DFT results

crystal & system & functional & remark & highest harmonic wavenumber of H [cm^-1] & Bader charge of H [e] \\
\hline
interstitial H in amorphous InGaZnO4 of low density (5.24 g/cm³) & charge -1, with H bonded to Zn at 1.68 Å, Zn at 1.82 Å, and 2.65 Å from the nearest O & r2SCAN & a learned potential made the glass; this method's wavenumbers just missed their lab check & 1425 & -0.44 \\
single H substituting for one O in amorphous In–Zn oxide of composition In:Zn = 5:1 & charge -1, with H bonded to In at 1.87 Å, In at 1.99 Å, and 2.43 Å from the nearest O & r2SCAN & a learned potential made the glass; this method's wavenumbers just missed their lab check & 1455 & -0.48 \\
single H substituting for one O in amorphous In–Zn oxide of composition In:Zn = 1:1 & charge +1, with H bonded to Zn at 1.88 Å, In at 1.90 Å, Zn at 1.93 Å, and 2.83 Å from the nearest O & r2SCAN & a learned potential made the glass; this method's wavenumbers just missed their lab check & 1226 & -0.46 \\
interstitial H in amorphous In-Zn oxide (In:Zn = 1:2) & charge -1, with H bonded to Zn at 1.69 Å, Zn at 1.82 Å, In at 2.13 Å, and 2.53 Å from the nearest O & r2SCAN & a learned potential made the glass; this method's wavenumbers just missed their lab check & 1469 & -0.45 \\
single H substituting for one O in amorphous Ga–Zn oxide of composition Ga:Zn = 1:2 & charge -1, with H bonded to Zn at 1.60 Å, Zn at 1.76 Å, and 2.47 Å from the nearest O & r2SCAN & a learned potential made the glass; this method's wavenumbers just missed their lab check & 1690 & -0.41 \\
single hydrogen atom at an oxygen vacancy site in amorphous In-Sn-Zn oxide, cation ratio In:Sn:Zn = 3:1:2 & charge -1, with H bonded to In at 1.86 Å, Zn at 1.91 Å, and 2.58 Å from the nearest O & r2SCAN & a learned potential made the glass; this method's wavenumbers just missed their lab check & 1423 & -0.46 \\
H_i defect in amorphous In-Ga-Zn oxide, cation ratio In:Ga:Zn = 3:2:1 & charge -1, with H bonded to Ga at 1.67 Å, Zn at 1.69 Å, and 2.32 Å from the nearest O & r2SCAN & a learned potential made the glass; this method's wavenumbers just missed their lab check & 1580 & -0.46 \\
an O vacancy holding one H in amorphous Ga2O3 & charge +1, with H bonded to Ga at 1.69 Å, Ga at 1.79 Å, and 2.66 Å from the nearest O & r2SCAN & a learned potential made the glass; this method's wavenumbers just missed their lab check & 1496 & -0.46 \\